Computed values

With a mean-field microkinetic model on optB88-vdW//rev-vdW-DF2 (worse than guessing on published processes), we obtain for thermal ALD of TiSi2 on Si-terminated C49-TiSi2(021) (axes a < c < b) from TiCpCl3, then SiH4 (doses: 10 Pa for 2 s then 100 Pa for 10 s, with 5 s purges) (remark: this model missed its lab check; the model has no sink for the precursor's carbon, so any that stays limits growth; no growth of TiSi2, with solid SiC favoured; that may be false, as this functional puts deposition too far uphill) a net Si atom uptake per ALD cycle at 400 °C of 0.00 atoms/nm² and a net Ti atom uptake per ALD cycle at 400 °C of 0.00 atoms/nm². Calculations on the reaction H2O2* → OOH* + H* on Ir(111) precovered with 7.8 CO per nm² (1.03 nm² cell) with harmonic transition-state theory on r2SCAN+rVV10//rev-vdW-DF2 (remark: the same calculation in rev-vdW-DF2 missed its lab check on clean surfaces' barriers; the layer rearranges into a higher form than its reference, and a lower one may exist) yield a base-10 logarithm of the forward reaction rate constant in s⁻¹ at 200 °C of 8.2, a base-10 logarithm of the forward reaction rate constant in s⁻¹ at 300 °C of 9.1 and a base-10 logarithm of the forward reaction rate constant in s⁻¹ at 400 °C of 9.7. With r2SCAN+rVV10, we obtain for the reaction Si-O + H2S → Si-SH + H-O of one molecule with one Si-O bond in organosilicate glass (SiCOH) with one methyl group to each Si (modelled as Si22C22O33H66) (at one 1.64 Å bond picked for a low transition state, with the attacked Si bonded to 3 O and 1 C, and the leaving O to 2 Si at an angle of 127° to the bond) (remark: barely checked against measurements; the glass is a bond-switching model; probably about 0.2 eV too low, to judge by coupled cluster on molecules) an E<sub>TS</sub> (vs. free gas + empty glass) of 1.32 eV and an E<sub>TS</sub> − E(lowest state of the molecule beside the bond) of 1.75 eV. With r2SCAN+rVV10, we obtain for one H2O molecule in amorphous Nb2O5 (at one cell's bottleneck, centred 2.38 Å from the nearest atom of the undisturbed glass, closest contact H to O 1.65 Å, at the transition state) (remark: a learned potential made the glass; bonds of the glass change; for the intact gas, which may also react with the glass; a lower path may be missing) a q<sub>Bader</sub>(molecule) of 0.00 e, a bond length (maximum over the molecule's bonds) of 0.986 Å, a largest shift in position of a host atom of 0.79 Å and a deformation energy of the glass of 0.65 eV. Calculations on Ru [Fm-3m] (uniaxial tension along [100] superimposed on a constant hydrostatic pressure of 8 GPa, other stress components relaxed, stress and strain relative to the hydrostatic state) with DFT (r2SCAN) (remark: past the first instability in r2SCAN) yield a lateral strain ε<sub>lat</sub> normal to the plane containing the load axis and [010] at 10% longitudinal tensile strain of -2.7 %, a lateral strain ε<sub>lat</sub> normal to the plane containing the load axis and [010] at 12.5% longitudinal tensile strain of -3.2 %, a lateral strain ε<sub>lat</sub> normal to the plane containing the load axis and [010] at 15% longitudinal tensile strain of -3.6 %, a lateral strain ε<sub>lat</sub> normal to the plane containing the load axis and [010] at 17.5% longitudinal tensile strain of -4.1 %, a lateral strain ε<sub>lat</sub> normal to the plane containing the load axis and [010] at 20% longitudinal tensile strain of -4.6 % and a lateral strain ε<sub>lat</sub> normal to the plane containing the load axis and [010] at 22.5% longitudinal tensile strain of -5.1 %. With r2SCAN+rVV10, we obtain for a surface O atom (bonded to 2 H and Hf; 0.2 Å above the adsorbate-free surface's top heavy atom) beside intact adsorbed TiI4 on hydroxylated (-111) surface of monoclinic HfO<sub>2</sub> with 2.3 terminal and 2.3 bridging OH groups per nm² (adsorption density 0.76 nm⁻²) (remark: a bond of the surface opens) a bonded O–H distance of 0.97 Å and a bonded O–Hf distance of 2.25 Å. Calculations on Pt_5/1T-PtSe<sub>2</sub> (monolayer) with r2SCAN+rVV10 (remark: this method missed its lab check; reactions weren't searched for, so a lower one may exist) yield an energy of the surface-bond-breaking configuration relative to the lowest-energy intact configuration of -0.20 eV. With PBEsol ΔSCF on r2SCAN geometries, we obtain for a complex of tin on the gallium site and silicon on the arsenic site in zinc-blende GaAs [F-43m] (charge 0, atom: Sn with 1 Si at 2.53 Å and 3 As at 2.61 Å, part of the defect) (remark: such values missed their lab check, which had only other elements; one k-point can split like atoms by about 0.3 eV) a Sn 3d XPS chemical shift vs. Sn on the Ga site (q = +1) of -0.53 eV. Calculations on the reaction cyclo[CCCHCHCHCH]* → cyclo[CCCCHCHCH]* + H* on Si-terminated tetragonal WSi2(112) precovered with 14.5 Si per nm² (cell cross-section 1.24 nm^2) with r2SCAN+rVV10//rev-vdW-DF2 (remark: the same calculation in rev-vdW-DF2 missed its lab check on clean surfaces' barriers; the surface itself rearranges; the layer rearranges into a lower form than its reference; the barrier may be far too high, as the path may not begin at the reactant's lowest pose; the search may have missed a lower arrangement of the layer) yield a reverse activation barrier from the separately adsorbed products of 2.22 eV. With DFT (PBEsol), we obtain for the band of the antisymmetric C-H stretch of CH3 bonded to N (the lower in wavenumber of 2 such; one mode per cell) at the reacting site after the step SiMe3(NMe2) → SiMe3* + NMe2* on bare InP(110) (1.5 nm² cell) (remark: not checked against measurements; the product may have lower forms) an absolute IR intensity A per cell (E-field perpendicular to the surface) of 59 km/mol. With HSE06 on r2SCAN geometries, we obtain for an O atom (neighbours Ga at 1.86 Å (which has 4 O), Ga at 1.94 Å (4 O), Zn at 2.10 Å (4 O), Zn at 2.25 Å (5 O); 2.4 Å from the defect) at an O vacancy holding one H (charge +1; as H on metal; the missing O was bonded to 1 Ga and 2 Zn; nearest metals Zn at 2.0 Å, Ga at 2.1 Å, Zn at 2.3 Å, Ga at 2.9 Å and Ga at 3.2 Å) in a-Ga-Zn-O (cation ratio Ga:Zn = 1:1) (remark: such values missed their lab check; a learned potential made the glass; the sign means little, as η is near 1) a C_Q(¹⁷O) of 2.13 MHz and a quadrupole asymmetry parameter η of 0.90. With TASK, we obtain for C_O + H near the interface of amorphous Al<sub>2</sub>O<sub>3</sub> on amorphous InGa<sub>3</sub>Zn<sub>2</sub>O<sub>8</sub> (d<sub>int</sub> = 1.8 Å (in a-InGa<sub>3</sub>Zn<sub>2</sub>O<sub>8</sub>, from interface #1)) (remark: one site in one model; a metastable level in HSE06; the passivant doesn't stay bonded at the defect; includes a wider rearrangement of the stack; an unsure charge correction; its depth differs with its charge; the same calculation in HSE06 missed its lab check) a (+4/+3) charge transition level above the a-InGa<sub>3</sub>Zn<sub>2</sub>O<sub>8</sub> VBM of 1.42 eV.